First-principles data

At the DFT-LDA level, RbYS2 [R-3m] shows a lowest zone-center optical phonon frequency (negative if imaginary) of 86.07 cm^-1.
According to r2SCAN meta-GGA, Mg2CdSnS4 [R3m] has a crystal density of 4.215 g cm⁻³, a mean nearest-neighbor separation of 2.686 Å, an a of 3.824 Å, a lattice parameter c of 38.09 Å and a ⟨d⟩ from the Sn site to its 6 NNs of 2.874 Å.
According to MS2, L12 TiIr3 has a N(E) within ~0.2 eV of EF of 0.659 states/eV per atom and a Fermi velocity averaged over the Fermi surface of 4.796 10⁵ m/s.
According to HSE06 hybrid DFT, Ta2WMoSe8 [P3m1] (remark: doubtful: it includes the strain energy of another functional's geometry) has a heat of formation of -0.8 eV atom⁻¹.
At the DFT (PBEsol) level, CdInBiTe [R3m] shows a cell volume per atom of 36 Å3/atom.
According to HSE06 hybrid DFT, LiAlS2 [I-42d] has a calculated band gap Eg of 4.6 eV.
At the DFT (PBEsol) level, Mg3PBr3 [Pm] shows a θD from the mean sound velocity of 179.5 K.
According to WC, Rb2LuGaBr6 [R-3] has a cell volume per atom of 35 Å3/atom.
According to r2SCAN meta-GGA, TaTi2Mo9 [Immm] has a heat of formation of -0.1 eV atom⁻¹.
At the HSE06 hybrid DFT level, SrCuIn2Ge [I4mm] shows a N(E) within ~0.2 eV of EF of 0.194 states/eV per atom, a GH of 34.61 GPa, an isotropic Young's modulus in the Voigt–Reuss–Hill (VRH) scheme of 85.74 GPa, an elastic constant C11 of 89.30 GPa, an elastic constant C12 of 39.31 GPa and an elastic constant C13 of 30.88 GPa.
According to r2SCAN0, Ga3BP4 [P-4m2] has a calculated minimum direct energy gap of 2.206 eV.
According to vdW-DF2, RbInSe [Cmcm] (uniaxially strained by +2% along [010]) (remark: without LO-TO splitting) has a highest Γ-point phonon frequency of 155 cm^-1.
According to HSE12s, Mg4IrCuIn2 [P-6m2] has a N(E) within ~0.2 eV of EF of 0.308 states/eV per atom.
According to DFT (PBEsol), InLaCuGa2 [I-4m2] has a cell volume per atom of 20 Å3/atom.
According to PET-OMat-S (machine-learned potential), Rh6Cu3Sn2Si [Immm] has a bulk modulus K of 187 GPa.
According to r2SCANh, ordered Zr0.75Ti0.25S2 [R-3m] has a calculated band gap Eg of 0.9 eV.